Computed values

We ran BLYP on rocksalt strontium monoselenide (remark: without LO-TO splitting) and found that its top optical phonon is 117 cm⁻¹. In experiments on SrSe (Fm-3m), the zone-centre TO phonon is 141 cm⁻¹.